According to r2SCAN+rVV10, Al substituting for Pb in PbCdI4 (space group R-3m) (1 in 4) (remark: doubtful: it includes the strain energy of another functional's geometry) has a substitution energy E_sub of 1.23 eV.

At the PBE+D3(BJ) level, Zn(In) (site 1 of 5) in monoclinic In₅GaP₆ (space group Pm) (1 out of 10) (remark: doubtful: it includes the strain energy of another functional's geometry) shows a substitution energy E_sub of 0.58 eV.

At the PET-OMat-S (machine-learned potential) level, As substituting for Te (6-fold site) in GeBi2Te4 (space group R-3m) (1 in 16) (remark: doubtful: it includes the strain energy of another functional's geometry) shows a substitution energy E_sub of 0.76 eV.

According to DFT-r2SCAN, Si(Al) in tetragonal Al (space group I4/mmm) (1 out of 36) has a substitution energy E_sub of 0.57 eV.